Calculated properties

[detailed balance with unit sticking on r²SCAN+rVV10//rev-vdW-DF2] adsorbed SiI2 on Mo(111) (remark: the same calculation in rev-vdW-DF2 missed its lab check on binding energies): lg(k_des/s⁻¹) at T = 200 °C = -30.5, lg(k_des/s⁻¹) at T = 300 °C = -22.2, lg(k_des/s⁻¹) at T = 400 °C = -16.5
[detailed balance with unit sticking on rev-vdW-DF2] Al(C2H5)2Cl* on γ-TiAl(110) with Al termination (remark: this method missed its lab check on binding energies; some starts fell apart, so it may be short-lived): lg(k_des/s⁻¹) at T = 200 °C = 3.0, lg(k_des/s⁻¹) at T = 300 °C = 5.7, lg(k_des/s⁻¹) at T = 400 °C = 7.5
[detailed balance with unit sticking on rev-vdW-DF2] Co(iPr-amd)2 adsorbed on Si-terminated CoSi2(111), iPr-amd: N,N'-diisopropylacetamidinate (remark: this method missed its lab check on binding energies): lg(k_des/s⁻¹) at T = 200 °C = -4.9, lg(k_des/s⁻¹) at T = 300 °C = -0.1, lg(k_des/s⁻¹) at T = 400 °C = 3.2
[detailed balance with unit sticking on optB88-vdW//rev-vdW-DF2] Al(CH3O)I2 adsorbed on the Al-terminated Al3Ta(110) surface (remark: the same calculation in rev-vdW-DF2 missed its lab check on binding energies): lg(k_des/s⁻¹) at T = 200 °C = -13.5, lg(k_des/s⁻¹) at T = 300 °C = -7.9, lg(k_des/s⁻¹) at T = 400 °C = -4.1
[detailed balance with unit sticking on rev-vdW-DF2] adsorbed CH2CHCCH on Al-terminated θ-CuAl2(001) (remark: this method missed its lab check on binding energies): lg(k_des/s⁻¹) at T = 200 °C = -8.9, lg(k_des/s⁻¹) at T = 300 °C = -4.0, lg(k_des/s⁻¹) at T = 400 °C = -0.6
[detailed balance with unit sticking on optB88-vdW//rev-vdW-DF2] Mo(N(CH3)2)4 adsorbed on Si-terminated tetragonal MoSi2(112) (remark: the same calculation in rev-vdW-DF2 missed its lab check on binding energies; some starts fell apart, so it may be short-lived): lg(k_des/s⁻¹) at T = 200 °C = 1.1, lg(k_des/s⁻¹) at T = 300 °C = 4.3, lg(k_des/s⁻¹) at T = 400 °C = 6.5
[detailed balance with unit sticking on rev-vdW-DF2] Pt(CH3)2(CO)2 adsorbed on Si-terminated PtSi(011) (axes b < a < c) (remark: this method missed its lab check on binding energies): lg(k_des/s⁻¹) at T = 200 °C = 4.1, lg(k_des/s⁻¹) at T = 300 °C = 6.4, lg(k_des/s⁻¹) at T = 400 °C = 8.0
[detailed balance with unit sticking on optB88-vdW//rev-vdW-DF2] cyclo[CH(SiCl3)CHCHCHCH] adsorbed on Si-terminated C49-TiSi2(021) (axes a < c < b) (remark: the same calculation in rev-vdW-DF2 missed its lab check on binding energies): lg(k_des/s⁻¹) at T = 200 °C = 6.5, lg(k_des/s⁻¹) at T = 300 °C = 8.6, lg(k_des/s⁻¹) at T = 400 °C = 10.1
[detailed balance with unit sticking on optB88-vdW//rev-vdW-DF2] Ir(211) with adsorbed cyclo-CH(CH2CH3)CH2CH2CH2CH2 (remark: the same calculation in rev-vdW-DF2 missed its lab check on binding energies): lg(k_des/s⁻¹) at T = 200 °C = 5.1, lg(k_des/s⁻¹) at T = 300 °C = 7.2, lg(k_des/s⁻¹) at T = 400 °C = 8.6
[detailed balance with unit sticking on optB88-vdW//rev-vdW-DF2] adsorbed BH3 on Ru(10-11) (remark: the same calculation in rev-vdW-DF2 missed its lab check on binding energies): lg(k_des/s⁻¹) at T = 200 °C = -12.9, lg(k_des/s⁻¹) at T = 300 °C = -7.8, lg(k_des/s⁻¹) at T = 400 °C = -4.2
[detailed balance with unit sticking on r²SCAN+rVV10//rev-vdW-DF2] adsorbed C2H4 on the Si-terminated (011) facet of IrSi (axes chosen so that b < a < c) (remark: the same calculation in rev-vdW-DF2 missed its lab check on binding energies): lg(k_des/s⁻¹) at T = 200 °C = 2.4, lg(k_des/s⁻¹) at T = 300 °C = 5.0, lg(k_des/s⁻¹) at T = 400 °C = 6.7
[detailed balance with unit sticking on r²SCAN+rVV10//rev-vdW-DF2] adsorbed HCOOH on Co(0001) (remark: the same calculation in rev-vdW-DF2 missed its lab check on binding energies): lg(k_des/s⁻¹) at T = 200 °C = 8.3, lg(k_des/s⁻¹) at T = 300 °C = 9.6, lg(k_des/s⁻¹) at T = 400 °C = 10.6
[detailed balance with unit sticking on rev-vdW-DF2] AlHF2 on the Al/Co-terminated (110) surface of CoAl (remark: this method missed its lab check on binding energies): lg(k_des/s⁻¹) at T = 200 °C = -10.7, lg(k_des/s⁻¹) at T = 300 °C = -6.0, lg(k_des/s⁻¹) at T = 400 °C = -2.7
[detailed balance with unit sticking on optB88-vdW//rev-vdW-DF2] Al(N(CH3)2)2(iPr-amd) adsorbed on Al/Ni-terminated NiAl(110), iPr-amd: N,N'-diisopropylacetamidinate (remark: the same calculation in rev-vdW-DF2 missed its lab check on binding energies): lg(k_des/s⁻¹) at T = 200 °C = 0.6, lg(k_des/s⁻¹) at T = 300 °C = 4.4, lg(k_des/s⁻¹) at T = 400 °C = 7.0
[detailed balance with unit sticking on r²SCAN+rVV10//rev-vdW-DF2] atomic I adsorbed on Si-terminated Mo3Si(110) (remark: the same calculation in rev-vdW-DF2 missed its lab check on binding energies): lg(k_des/s⁻¹) at T = 200 °C = -12.9, lg(k_des/s⁻¹) at T = 300 °C = -8.3, lg(k_des/s⁻¹) at T = 400 °C = -5.0
[detailed balance with unit sticking on optB88-vdW//rev-vdW-DF2] HCl adsorbed on the Si-terminated NiSi2(111) surface (remark: the same calculation in rev-vdW-DF2 missed its lab check on binding energies): lg(k_des/s⁻¹) at T = 200 °C = 11.7, lg(k_des/s⁻¹) at T = 300 °C = 11.9, lg(k_des/s⁻¹) at T = 400 °C = 12.1
[detailed balance with unit sticking on optB88-vdW//rev-vdW-DF2] N2H4 adsorbed on the Mo/N-terminated (001) surface of β-Mo2N (remark: the same calculation in rev-vdW-DF2 missed its lab check on binding energies): lg(k_des/s⁻¹) at T = 200 °C = -0.9, lg(k_des/s⁻¹) at T = 300 °C = 2.2, lg(k_des/s⁻¹) at T = 400 °C = 4.4
[detailed balance with unit sticking on RPBE//rev-vdW-DF2] RuO4 adsorbed on Al-terminated RuAl(100) (remark: the same calculation in rev-vdW-DF2 missed its lab check on binding energies; the surface itself rearranges): lg(k_des/s⁻¹) at T = 200 °C = -47.7, lg(k_des/s⁻¹) at T = 300 °C = -36.2, lg(k_des/s⁻¹) at T = 400 °C = -28.2
[detailed balance with unit sticking on r²SCAN+rVV10//rev-vdW-DF2] HfBr4 adsorbed on the Si-terminated HfSi(210) surface (b < c < a) (remark: the same calculation in rev-vdW-DF2 missed its lab check on binding energies): lg(k_des/s⁻¹) at T = 200 °C = -13.0, lg(k_des/s⁻¹) at T = 300 °C = -7.7, lg(k_des/s⁻¹) at T = 400 °C = -4.0
[detailed balance with unit sticking on r²SCAN+rVV10//rev-vdW-DF2] AlH2(dmap) adsorbed on Cu(111), dmap: 1-dimethylamino-2-propoxide (remark: the same calculation in rev-vdW-DF2 missed its lab check on binding energies; some starts fell apart, so it may be short-lived): lg(k_des/s⁻¹) at T = 200 °C = -4.4, lg(k_des/s⁻¹) at T = 300 °C = -0.6, lg(k_des/s⁻¹) at T = 400 °C = 2.0
[detailed balance with unit sticking on optB88-vdW//rev-vdW-DF2] atomic I adsorbed on N-terminated ε-TaN(10-11) (remark: the same calculation in rev-vdW-DF2 missed its lab check on binding energies): lg(k_des/s⁻¹) at T = 200 °C = -26.3, lg(k_des/s⁻¹) at T = 300 °C = -19.2, lg(k_des/s⁻¹) at T = 400 °C = -14.3
[detailed balance with unit sticking on r²SCAN+rVV10//rev-vdW-DF2] adsorbed C2H2 on Ni(111) (remark: the same calculation in rev-vdW-DF2 missed its lab check on binding energies): lg(k_des/s⁻¹) at T = 200 °C = -14.6, lg(k_des/s⁻¹) at T = 300 °C = -9.1, lg(k_des/s⁻¹) at T = 400 °C = -5.3
[detailed balance with unit sticking on r²SCAN+rVV10//rev-vdW-DF2] PH3 on the Al/Rh-terminated (110) surface of RhAl (remark: the same calculation in rev-vdW-DF2 missed its lab check on binding energies): lg(k_des/s⁻¹) at T = 200 °C = -2.7, lg(k_des/s⁻¹) at T = 300 °C = 0.4, lg(k_des/s⁻¹) at T = 400 °C = 2.6
[detailed balance with unit sticking on rev-vdW-DF2] dmbd adsorbed on Ru/Si-terminated CsCl-type RuSi(110), dmbd: 2,3-dimethylbutadiene (remark: this method missed its lab check on binding energies): lg(k_des/s⁻¹) at T = 200 °C = 3.4, lg(k_des/s⁻¹) at T = 300 °C = 6.0, lg(k_des/s⁻¹) at T = 400 °C = 7.9
[detailed balance with unit sticking on rev-vdW-DF2] CH2CCHCCH adsorbed on Al/Ir-terminated IrAl(110) (remark: this method missed its lab check on binding energies): lg(k_des/s⁻¹) at T = 200 °C = -17.6, lg(k_des/s⁻¹) at T = 300 °C = -11.0, lg(k_des/s⁻¹) at T = 400 °C = -6.4
[detailed balance with unit sticking on r²SCAN+rVV10//rev-vdW-DF2] MeCpH adsorbed on Pt(111), MeCpH: 1-methylcyclopentadiene (remark: the same calculation in rev-vdW-DF2 missed its lab check on binding energies): lg(k_des/s⁻¹) at T = 200 °C = -11.1, lg(k_des/s⁻¹) at T = 300 °C = -5.8, lg(k_des/s⁻¹) at T = 400 °C = -2.1
[detailed balance with unit sticking on rev-vdW-DF2] CH3CH(CH3)NCCHNC(CH3)CH3 on the Co/Si-terminated (100) surface of CoSi (remark: this method missed its lab check on binding energies): lg(k_des/s⁻¹) at T = 200 °C = -16.4, lg(k_des/s⁻¹) at T = 300 °C = -9.8, lg(k_des/s⁻¹) at T = 400 °C = -5.2
[detailed balance with unit sticking on rev-vdW-DF2] SiBr2Cl2 adsorbed on the Si-terminated TaSi2(10-12) surface (remark: this method missed its lab check on binding energies): lg(k_des/s⁻¹) at T = 200 °C = 12.5, lg(k_des/s⁻¹) at T = 300 °C = 13.2, lg(k_des/s⁻¹) at T = 400 °C = 13.7
[detailed balance with unit sticking on r²SCAN+rVV10//rev-vdW-DF2] CH3CH(CH3)NH2 on the Ni/Si-terminated (111) surface of NiSi (remark: the same calculation in rev-vdW-DF2 missed its lab check on binding energies): lg(k_des/s⁻¹) at T = 200 °C = -1.1, lg(k_des/s⁻¹) at T = 300 °C = 2.0, lg(k_des/s⁻¹) at T = 400 °C = 4.2
[detailed balance with unit sticking on RPBE//rev-vdW-DF2] WF4 adsorbed on Si-terminated tetragonal WSi2(112) (remark: the same calculation in rev-vdW-DF2 missed its lab check on binding energies; some starts fell apart, so it may be short-lived): lg(k_des/s⁻¹) at T = 200 °C = -0.9, lg(k_des/s⁻¹) at T = 300 °C = 2.2, lg(k_des/s⁻¹) at T = 400 °C = 4.3
[detailed balance with unit sticking on r²SCAN+rVV10//rev-vdW-DF2] adsorbed SiCl4 on Rh(111) (remark: the same calculation in rev-vdW-DF2 missed its lab check on binding energies; the slab's lower magnetic state isn't used): lg(k_des/s⁻¹) at T = 200 °C = 7.8, lg(k_des/s⁻¹) at T = 300 °C = 9.1, lg(k_des/s⁻¹) at T = 400 °C = 9.9